| Compound | Symmetry | Case | Theory | Remark | Result |
|---|---|---|---|---|---|
| HfCl₄ adsorbed on AlN(0001) with OH on 3/4 of the top Al atoms and H₂O on the remaining 1/4 | - | coverage 1.00 per nm², intact | r²SCAN+rVV10 | the slab has an unscreened polarization field; the surface is metastable, as it has a lower form; at best metastable, as a reacted form is lower in r2SCAN+rVV10; a bond of the surface opens | total Bader charge summed over the adsorbate atoms, net of nuclear charge -0.08 e; E_vac(after adsorption) − E_vac(before adsorption) 1.96 eV |
| a single Pd adatom on one layer of pseudomorphic Pd on Cu(111) | - | - | transition-state theory on PBEsol | not checked against measurements; the adatom is metastable, as it's lower once it enters or rearranges the surface; the added element's arrangement is assumed; the prefactor is assumed, and may be tenfold off; only a scale, as the barrier is under 3 kT | hopping rate per path in the easiest direction at 100 °C 4.1e+11 s⁻¹; hopping rate per path in the easiest direction at 250 °C 1.3e+12 s⁻¹; hopping rate per path in the easiest direction at 400 °C 2.7e+12 s⁻¹ |
| gaseous Mg(NMe2)(OH) | - | name: (dimethylamido)(hydroxo)magnesium | ωB97M-V without VV10//ωB97X-D3(BJ) | - | total dipole moment 0.44 D |
| β-Si₃N₄ | No. 176 | v(N), charge 0, spin 1/2, on the N site with 3 Si at a mean 1.73 Å, about Cs symmetry, nucleus: Si with 3 N at 1.76 to 1.80 Å, 3.02 Å from the atom with the most spin | r²SCAN on HSE06 geometries | the isotropic part lacks core polarization | isotropic HFCC of ²⁹Si -165 MHz; anisotropic ²⁹Si hyperfine constant b (A∥ = a + 2b) -12.3 MHz |